clean GaAs (111)B substrate with the (2×2) surface structure, neutral Ge atom on Ga's site, 1.66 nm² cell; HSE06-D3(BJ)//r2SCAN+rVV10 (remark: r2SCAN+rVV10 missed its lab check; a structure isn't fully relaxed; includes a rearrangement of the surface); E_seg(6→4), negative = favourable: -0.05 eV